First-principles data

With r²SCAN+rVV10, we obtain for SrAgSbTe3 (space group P2_1/m, monoclinic) a shear modulus G of 18.6 GPa, a Young modulus of 47.6 GPa, a Poisson's coefficient ν of 0.28, a mass density of 6.17 g/cm^3, a K of 35.4 GPa and an elastic anisotropy index Aᵁ of 1.1. With r²SCAN+rVV10, we obtain for K2AuBi (space group Cmcm) a mh* along c of 1.1 mₑ, a b-axis hole effective mass of 1.4 mₑ and a mh* along a of 2.1 mₑ.